Computed values

With HSE06 on r2SCAN geometries, we obtain for C-doped AlN (P63mc, 6.25% of Al sites substituted, 3.0×10²¹ cm⁻³) (periodic charge-neutral dopants, lattice of the undoped crystal from r2SCAN, site point group m, no spin-orbit coupling) (remark: not checked against measurements) a magnetic moment per dopant of 1 μB, a magnetic moment on C of 0.45 μB and a magnetic moment on C's neighbors of 0.09 μB. With PBEsol on r2SCAN geometries, we obtain for vacancy-assisted Ir migration in tetragonal AlN2Ti (space group #141) (ordered-alloy cell, substitutional defect at N as a complex with a N monovacancy) (remark: not checked against measurements) a solute-vacancy binding energy (positive if they attract) of 1.18 eV. With r2SCAN, we obtain for a Nb-on-Ga substitution in zinc-blende GaP (in the q = +2 charge state) (remark: such values missed their lab check, which had only other elements; one k-point can split like atoms by about 0.3 eV) an initial-state P 2p binding-energy shift from the perfect crystal (mean over 4 atoms 2.4 Å from the defect's centre) of 0.69 eV and an initial-state Ga 2p binding-energy shift from the perfect crystal (mean over 12 atoms 3.9 Å from the defect's centre) of 0.69 eV. With RPBE on r2SCAN+rVV10 geometries, we obtain for the NiSi2(001)/Pca2_1-HfO2(001)/NiSi2(001) junction in short circuit with Si termination of both electrodes (8-cation-plane slab, NiSi2 in the fluorite structure epitaxially strained to the slab, atomically abrupt contacts, no domain walls, zero of polarization at cubic fluorite) (remark: not checked against measurements; the electrode is strained by up to 6.7%; an electrode reconstructed) an out-of-plane electric field in the film (negative if it opposes the polarization) of -0.7 MV/cm. With ωB97X-D3(BJ), we obtain for the gas-phase abstraction by CH3 from the ruthenium complex Ru(cymene)(chd), yielding Ru(cyclo[C(C(CH3)2)CHCHC(CH3)CHCH])(chd) and CH4 (chd: 1,3-cyclohexadiene, cymene: p-cymene) a reaction entropy at 298 K and 1 bar of 3.9 J/(mol K) and a zero-point contribution to the reaction enthalpy of 2.5 kJ/mol. Calculations on a surface Zn atom (bonded to 2 F and 2 O, and to Cl of the adsorbate; 1.3 Å below the adsorbate-free surface's top heavy atom) beside reacted TiCl4 (split into Cl3Ti (on F, O and Zn) and Cl (on Zn)) on wurtzite ZnO(10-10) bearing 11.9 F per nm² after fluorination (surface coverage 0.75 nm⁻²) with r2SCAN ΔSCF on r2SCAN+rVV10 geometries (remark: its lab check passed, but had no case like this; the surface is metastable, as it has a lower form; its calibration, in a metal, may not carry over; other products may be lower) yield a core-level Zn 2p3/2 binding energy (from the vacuum level of the adsorbate-free surface, calibrated to one measured line) of 1028.57 eV. With LAK ΔSCF on r2SCAN geometries, we obtain for an O atom (bonded to 1 Al at 2.01 Å, 1 Ti at 2.03 Å and 2 Hf at 2.09 to 2.12 Å; 2.4 Å from the defect's centre; 1.5 Å into the monoclinic HfO2(001) from the electrode's outer plane) at interstitial H (1.8 Å into the monoclinic HfO2(001) from the electrode's outer plane) in a stack of m-HfO2(001) between two Ti3AlC(001) contacts (remark: atoms' shifts narrowly missed their lab check; one small model of the interface; the stack's own moments are left out) a core-level O 1s binding-energy shift (relative to the same atom without the defect) of 0.29 eV. With RPBE//rev-vdW-DF2, we obtain for the reaction Ni(EtCp)2* → Ni(cyclo[C(CHCH3)CHCHCHCH])(EtCp)* + H* on Ni/Si-terminated NiSi(111) precovered with 1.3 (EtCp) per nm² (1.54 nm² surface supercell) (remark: this method puts whole depositions too far uphill) a reaction energy (each species adsorbed separately) of -0.15 eV. Calculations on a defect pair of a Hf-on-Al substitution and a Mg-on-Al substitution in theta-Al2O3 (charge -1, spin 1/2, on the Al site with 6 O at a mean 1.93 Å and the Al site with 6 O at a mean 1.93 Å, about C1 symmetry, nucleus: Al with 6 O at 1.80 to 1.98 Å, 3.06 Å from the atom with the most spin) with HSE06 yield a quadrupole coupling eQVzz/h of ²⁷Al of -4.72 MHz, a field-gradient asymmetry η of 0.88, a net spin on the atom (in its Voronoi cell) of 0.010 electrons, a net s spin on the atom (in its PAW sphere) of 0.007 electrons, a net p spin on the atom (in its PAW sphere) of 0.003 electrons and a net d spin on the atom (in its PAW sphere) of 0.001 electrons. With RPBE on rescaled r2SCAN geometries, we obtain for interstitial B in hexagonal Si2Ta (space group #180) (B2H6 and H2 partial pressures of 1 bar each, compound formation neglected) (remark: not checked against measurements) a log10 of the solubility in B atoms per host atom (100 °C) of -16.3, a log10 of the solubility in B atoms per host atom (400 °C) of -7.0 and a log10 of the solubility in B atoms per host atom (800 °C) of -2.6. With LDA on PBEsol geometries, we obtain for randomly placed Ti atoms on Al sites in cubic AlRu (space group #221) (concentration 6% on the aluminum sublattice, 2.8 per 100 sites overall) a density of states at the Fermi level of 0.78 states/(eV atom). With r2SCAN molecular dynamics, we obtain for the recoil ejection of Cu from the surface of clean Cu(110) surface (one run with a 10.89 eV kick on the outermost Cu, bonded to the surface by 7 Cu-Cu bonds, 50° from the outward normal at a random open azimuth, 0.72 nm² surface cell at 0 K) (remark: may be off, as the trajectory didn't conserve energy well) a magnetic moment within the Cu's atomic spheres (at 134.02 fs) of 0.22 μB and a magnetic moment within the Cu's atomic spheres (at 173.85 fs) of 0.28 μB. With PBEsol, we obtain for Cu migration by the interstitial mechanism in alpha-quartz GeO2 (space group P3121) (path: the lowest for long-range travel along one line, charge +2) (remark: a rival form or path lies close; not checked against measurements) a migration volume (positive if pressure raises the barrier) of 2.8 Å³. With DD-RSH-CAM, we obtain for interstitial Ag in cubic O3Sc2 (remark: a further charge may be stable; a lower state may be missing; the guest may have taken a host atom's site; this method missed its lab check) a lowest stable charge of -1 e. Calculations on the reaction Sn* + SiBr4(g) → [1 Si in Sn's place]* + SnBr4(g) at a top Sn atom (originally bonded to 5 O) on pristine rutile SnO2(110) (surface unit cell of 1.29 nm²) with HSE06-D3(BJ)//r2SCAN+rVV10 (remark: not checked against measurements; sensitive to the slab's thickness) yield a reaction energy of the conversion of -1.22 eV. Calculations on SiBr3OCH3 + CH3OH → SiBr2(OCH3)2 + HBr (gas-phase protonolysis) with transition-state theory with Eckart tunneling on PBE0-D3(BJ)//ωB97X-D3(BJ) (remark: the same calculation in ωB97M-V missed its lab check on rates) yield a log10 of the rate constant in cm³ molecule⁻¹ s⁻¹ (100 °C, high-pressure limit) of -22.6, a log10 of the rate constant in cm³ molecule⁻¹ s⁻¹ (200 °C, high-pressure limit) of -21.0, a log10 of the rate constant in cm³ molecule⁻¹ s⁻¹ (300 °C, high-pressure limit) of -20.0 and a log10 of the rate constant in cm³ molecule⁻¹ s⁻¹ (400 °C, high-pressure limit) of -19.2. Calculations on the etch step CH3F(g) → CH3 (on 1 As) + F (on 1 In) (CH3F breaking its C-F bond) on unpassivated InAs(110) surface (1.57 nm² supercell) with r2SCAN+rVV10 (remark: its k-points omit Γ, so the gap may be too wide) yield a highest occupied level of the slab (before the step, relative to vacuum) of -5.40 eV and a lowest unoccupied level of the slab (before the step, relative to vacuum) of -3.72 eV. Calculations on a Ni-on-Ge substitution in cristobalite-like GeSe2 (space group #122) (growth conditions chosen to minimise the dopant's formation energy, chemical potentials of -0.5 eV (Ni) and -0.33 eV (Ge) referenced to the elements) with r2SCAN+rVV10 with HSE06 band edges (remark: the defect may not keep this charge in a larger cell; not checked against measurements) yield a formation energy with Fermi level at valence band top (charge +2) of 1.70 eV. With ωB97M-V/SMD//B3LYP-D4, we obtain for the second transition state in the aqueous cleavage of the Si-N bond of SiF3-N(SiH3)2 (a cluster model of silicon nitride) by acetic acid (3 further explicit waters, etchant at 1 mol/L, associative path; at this point: H transfer) a Si-N Wiberg bond order (bond to the leaving group) of 0.74, an intrinsic atomic orbital charge on the central Si of 1.97 e and an intrinsic atomic orbital charge on the leaving N of -1.34 e. With harmonic transition-state theory on r2SCAN+rVV10//rev-vdW-DF2, we obtain for H abstraction from SiH4* forming SiH3* and H* on Ir(211) functionalized with 1.6 acac per nm² (1.82 nm² cell, acac: acetylacetonate) (remark: the same calculation in rev-vdW-DF2 missed its lab check on clean surfaces' barriers; the layer has a lower arrangement that the search missed; counts from the reactant's rearranged layer; the search may have missed a lower arrangement of the layer; the saddle is mainly another motion than the bond's breaking; further bonds break past the saddle) a log10 of the reaction probability per collision from the gas (300 °C, if the layer doesn't block it) of -3.9. Calculations on SiH3N(CH3)2 adsorbed on Si-terminated NbSi2(10-12) precovered with 3.9 CH3O per nm² (1.53 nm² cell) with optB88-vdW//rev-vdW-DF2 (remark: the same calculation in rev-vdW-DF2 missed its lab check on clean surfaces; an adsorbed state may be short-lived) yield an adsorption energy (negative if bound) of -1.20 eV. Calculations on rock salt GaN with Zn on 12.5% of the cation sites and W on 4.17% of the cation sites (stress-free, one quasi-random Ga40Zn6W2N48 cell) with r2SCAN+rVV10 yield a volume per cation site of 19.06 Å³. With DD-RSH-CAM, we obtain for a Hf-on-Al substitution in cubic ordered Ga0.75Al0.25P (space group #215) (ordered alloy) (remark: spin-orbit coupling matters here, and is left out; less sure for a partly filled d or f shell; a charge may not be stable; this method missed its lab check) a transition level above valence band (0/-1) of 2.28 eV and a transition level below conduction band (0/-1) of 0.10 eV. Calculations on adsorbed CHOH on Mo(321) with preadsorbed I at 5.4 atoms/nm² (1.11 nm² surface supercell) with rev-vdW-DF2 yield a net Bader charge on the adsorbate of -0.84 e, a work function change on adsorption of -0.13 eV and a highest harmonic wavenumber of the adsorbate of 3428 cm-1.